{"formula": "V-substituted 4H-SiC (P63mc, 6.25% of Si atoms replaced, dopant density 3.0×10²¹ cm⁻³)", "case": "periodic array of neutral dopants, site beside 4 C (quasi-cubic), at the undoped r2SCAN lattice, no spin-orbit coupling", "xc": "TASK on r2SCAN geometries", "remark": "not checked against measurements", "calculated centroid of the third-lowest majority-spin gap impurity band relative to E_VBM [eV]": 2.89, "calculated bottom of the third-lowest majority-spin impurity band in the gap (above the valence band edge) [eV]": 2.59, "calculated top of the third-lowest majority-spin impurity band in the gap (above the valence band edge) [eV]": 3.03, "filling of the third-lowest majority-spin impurity band in the gap [%]": 0.0, "share on V of the third-lowest majority-spin impurity band in the gap [%]": 66, "share on V's neighbors of the third-lowest majority-spin impurity band in the gap [%]": 10}
{"formula": "Mn-substituted 4H-SiC (P63mc, 6.25% of Si atoms replaced, dopant density 3.0×10²¹ cm⁻³)", "case": "neutral dopants periodically arranged on quasi-cubic sites (4 C neighbors, symmetry 3m), undoped lattice constants from r2SCAN, SOC omitted", "xc": "HSE06 on r2SCAN geometries", "remark": "not checked against measurements; another form is close in energy, and other methods may prefer it", "calculated centroid of the third-lowest majority-spin gap impurity band relative to E_VBM [eV]": 2.41, "calculated bottom of the third-lowest majority-spin impurity band in the gap (above the valence band edge) [eV]": 2.36, "calculated top of the third-lowest majority-spin impurity band in the gap (above the valence band edge) [eV]": 2.54, "filling of the third-lowest majority-spin impurity band in the gap [%]": 0.0, "share on Mn of the third-lowest majority-spin impurity band in the gap [%]": 38, "share on Mn's neighbors of the third-lowest majority-spin impurity band in the gap [%]": 42}